Computed values

SnGeTeS [R3m] (temperature: 300, bands: hse06, carriers: holes, doping: 19) was studied in r2SCAN's bands fitted to HSE06's (with spin-orbit coupling), where its electronic band gap used (HSE06 hybrid functional, spin-orbit effects included) equals 0.49 eV.

Within r2SCAN's bands fitted to HSE06's (with spin-orbit coupling), Ag2CdSiTe4 [I-42m] (temperature: 600, bands: hse06, carriers: electrons, doping: 19) is found to have an electronic band gap used (HSE06 hybrid functional, spin-orbit effects included) of 0.90 eV.

Within r2SCAN's bands fitted to HSE06's (with spin-orbit coupling), AgZnAuSiTe4 [I-4] (temperature: 300, bands: hse06, carriers: electrons, doping: 19) is found to have an electronic band gap used (HSE06 hybrid functional, spin-orbit effects included) of 1.18 eV.

Bi4Au3La3 [I-43d, no. 220] (temperature: 900, bands: hse06, carriers: holes, doping: 19) was studied in r2SCAN's bands fitted to HSE06's (with spin-orbit coupling), where its electronic band gap used (HSE06 hybrid functional, spin-orbit effects included) equals 0.47 eV.